Computed values

| compound | space group | method | magnetic moment at the V site [μB] | magnetic moment at the Al site [μB] |
|---|---|---|---|---|
| VCr4Al intermetallic | P4/mmm | r2SCAN | 1.53 | -0.07 |